crystal; space group; theory; result
Eu1 F6 Pu1; No. 225; r2SCAN; "μ_Eu 6.30 Bohr magnetons; μ_Pu 3.97 Bohr magnetons"
Al1 Cr1 La2 S6; No. 14; r2SCAN; bulk modulus 86 GPa
Co2 Ga4 Mn1 Ni1; No. 166; r2SCAN; "distance between the nearest nickel and gallium atoms 2.46 angstrom; distance between the nearest cobalt and gallium atoms 2.48 angstrom; distance between the nearest manganese and gallium atoms 2.55 angstrom"
Ca3Cu8Zn; R3m; r2SCAN; "Zn-site Vzz -0.24 ×10²¹ V/m²; Zn quadrupolar asymmetry parameter ηQ 0.00; unsigned quadrupole coupling constant (QCC) of Zn 0.699 MHz; maximum zinc nuclear quadrupole resonance (NQR) frequency 0.210 MHz"